Calculated properties

Crystal  Symmetry  Method  Plasma frequency along the c axis [eV]
In2GaC  P21/c  r²SCAN  6.59